Computed values

We ran r²SCAN+rVV10 on CsK2IBr4 (space group C2/c) and found that its Cs-site Vzz is -9.09 ×10²¹ V/m², its ηQ(Cs) is 0.59, its modulus of the cesium nuclear quadrupole coupling e²Qq/h is 0.754 MHz, its max. NQR freq. (Cs) is 0.156 MHz, its I-site Vzz is 177 ×10²¹ V/m² and its ηQ(I) is 0.02.
When Pd8Se (space group P-62m) is calculated with r²SCAN, the Se-site Vzz is -5.51 ×10²¹ V/m² and the ηQ(Se) is 0.00.
We ran r²SCAN on LaYRhPt (space group Amm2) and found that its Rh-site Vzz is -7.09 ×10²¹ V/m² and its ηQ(Rh) is 0.65.
When La5Sn2P2 (space group Cmce) is calculated with r²SCAN+rVV10, the Sn-site Vzz is 14.8 ×10²¹ V/m², the ηQ(Sn) is 0.32, the P-site Vzz is -2.09 ×10²¹ V/m² and the ηQ(P) is 0.75.
When Rb3BiPa2O9 (space group P-3m1) is calculated with r²SCAN, the Bi-site Vzz is 0.45 ×10²¹ V/m², the ηQ(Bi) is 0.00, the modulus of the bismuth nuclear quadrupole coupling e²Qq/h is 4.58 MHz, the max. NQR freq. (Bi) is 0.763 MHz, the Pa-site Vzz is -0.68 ×10²¹ V/m² and the ηQ(Pa) is 0.00.
We ran r²SCAN on Ca2Rh4SbAs3 (space group P-4m2) and found that its Ca-site Vzz is 0.81 ×10²¹ V/m², its ηQ(Ca) is 0.51, its modulus of the calcium nuclear quadrupole coupling e²Qq/h is 0.796 MHz, its max. NQR freq. (Ca) is 0.166 MHz, its Sb-site Vzz is -20.7 ×10²¹ V/m² and its ηQ(Sb) is 0.00.
When MgTeO3·6H2O (space group R3) is calculated with r²SCAN+rVV10, the Mg-site Vzz is -0.025 ×10²¹ V/m², the ηQ(Mg) is 0.00, the modulus of the magnesium nuclear quadrupole coupling e²Qq/h is 0.121 MHz, the max. NQR freq. (Mg) is 0.036 MHz, the Te-site Vzz is -44.5 ×10²¹ V/m² and the ηQ(Te) is 0.00.
When La2TiNbN5 (space group Cmc21) is calculated with r²SCAN, the Ti-site Vzz is 8.08 ×10²¹ V/m², the ηQ(Ti) is 0.23, the modulus of the titanium nuclear quadrupole coupling e²Qq/h is 48.3 MHz, the max. NQR freq. (Ti) is 10.3 MHz, the Nb-site Vzz is -8.17 ×10²¹ V/m² and the ηQ(Nb) is 0.87.